Simulation summary

We ran r²SCAN on Sn8S4SeTe3 (space group C2/m) and found that its formation energy is -0.3 eV/atom.
When Tl4O5Te (space group I4/m) is calculated with LDA, the theoretical band gap is 1.2 eV.